Sr3Te2Se [No. 71] / r²SCAN+rVV10 / number of 5s electrons per tellurium atom in filled states: 1.8 / occupied Te 5s band center relative to the valence band maximum: -9.73 eV / number of 5p electrons per tellurium atom in filled states: 5.4 / occupied Te 5p band center relative to the valence band maximum: -1.29 eV / number of 4p electrons per selenium atom in filled states: 5.4 / occupied Se 4p band center relative to the valence band maximum: -1.58 eV
Ba3Zn2Bi4 [No. 12] / r²SCAN+rVV10 / modulus of elasticity in shear: 18.8 GPa / Young's modulus E: 47.4 GPa / ν: 0.26 / mass density: 7.29 g/cm^3 / bulk modulus: 32.5 GPa / universal anisotropy index A^U: 0.70
ThIrIn5 [P4/mmm] / r2SCAN meta-GGA / average volume of thorium atoms by Bader partitioning: 24.5 Å3 / average volume of iridium atoms by Bader partitioning: 24.9 Å3 / average volume of indium atoms by Bader partitioning: 23.6 Å3
Ni2NbIn [No. 225] / r2SCAN meta-GGA / average volume of nickel atoms by Bader partitioning: 13.7 Å3 / average volume of niobium atoms by Bader partitioning: 14.2 Å3 / average volume of indium atoms by Bader partitioning: 16.2 Å3
ScPt5Ge [No. 123] / r2SCAN meta-GGA / maximum ρλ over the transport axes: 27.2 ×10⁻¹⁶ Ω m²
Cd2BeBr6 [C2/c] / r²SCAN+rVV10 / nearest-neighbour bond length d(Be–Br): 2.19 Å / nearest-neighbour bond length d(Cd–Br): 2.59 Å
Sr3Ag [No. 62] / r2SCAN meta-GGA / average volume of strontium atoms by Bader partitioning: 35.5 Å3 / average volume of silver atoms by Bader partitioning: 65.5 Å3
In2Te5(I) / r²SCAN+rVV10 / valence band DOS mass: 1.7 m0 / Nv at 300 K: 5.3e+19 cm⁻³ / energy separation between the two highest valence bands: 0.00 eV
RbCoUN3 [No. 11] / r2SCAN meta-GGA / volume: 17.8 Å^3/atom
Cu2AlGeS4 [I-42m] / r2SCAN meta-GGA / interband ε2 at 0.5 eV: 0.00 / interband ε2 at 0.75 eV: 0.43 / interband ε2 at 1 eV: 2.5 / interband ε2 at 1.25 eV: 3.3 / interband ε2 at 1.5 eV: 3.5 / interband ε2 at 2 eV: 3.2
TmPtAl [No. 62] / r2SCAN meta-GGA / volume: 18.9 Å^3/atom
Tb3Rh3Ga8 [No. 71] / r2SCAN meta-GGA / average volume of terbium atoms by Bader partitioning: 17.0 Å3 / average volume of rhodium atoms by Bader partitioning: 19.3 Å3 / average volume of gallium atoms by Bader partitioning: 17.6 Å3
TiCo5Al4 [P4/mmm] / r2SCAN meta-GGA / elastic modulus c11: 314 GPa / elastic modulus c12: 107 GPa / elastic modulus c13: 113 GPa / elastic modulus c33: 309 GPa / elastic modulus c44: 143 GPa / elastic modulus c66: 138 GPa
BaPdWO6 [P312] / HSE06 hybrid DFT / calculated direct band gap: 3.12 eV / bandgap calculated with spin–orbit coupling (SOC): 3.00 eV / calculated direct gap Eg,dir with spin-orbit coupling included: 3.04 eV
Cs2MnTaS4 [Fddd] / r²SCAN+rVV10 / convex hull distance ΔE_hull: 88 meV atom⁻¹ / cohesive energy (E_coh): 4.55 eV atom⁻¹ / mass density: 4.26 g/cm^3 / ΔEf with SOC: -1.337 eV atom⁻¹
TiPd6Cu5 [No. 65] / r2SCAN meta-GGA / N(EF): 0.34 per eV per atom
PdAu3 [No. 139] / r2SCAN meta-GGA / L* value: 79 / a* (CIELAB colour): 1 / CIELAB b*: 2 / CIELAB chroma C*: 2
Ni2FeV3(PO4)6 [P1] / r²SCAN+U / average volume of nickel atoms by Bader partitioning: 10.3 Å3 / average volume of iron atoms by Bader partitioning: 7.4 Å3 / average volume of vanadium atoms by Bader partitioning: 7.1 Å3 / average volume of phosphorus atoms by Bader partitioning: 2.8 Å3 / average volume of oxygen atoms by Bader partitioning: 14.8 Å3
BaNiNp2S4 [No. 63] / r2SCAN meta-GGA / maximum ρλ over the transport axes: 246 ×10⁻¹⁶ Ω m² / spin polarization of the current: 100 %
Cs3LiU2Se6 [C2/m] / r²SCAN+rVV10 / E_f: -1.57 eV atom⁻¹
Rh3ZnGa2 [No. 164] / r2SCAN meta-GGA / maximum ρλ over the transport axes: 22.5 ×10⁻¹⁶ Ω m²
Zr5Pt [No. 65] / r2SCAN meta-GGA / bulk modulus B0: 112 GPa
C17H13NO4Ti [P21] / r²SCAN+rVV10 / E_f: -0.30 eV atom⁻¹
YAu3Ga [No. 62] / r2SCAN meta-GGA / average volume of yttrium atoms by Bader partitioning: 14.8 Å3 / average volume of gold atoms by Bader partitioning: 22.8 Å3 / average volume of gallium atoms by Bader partitioning: 14.0 Å3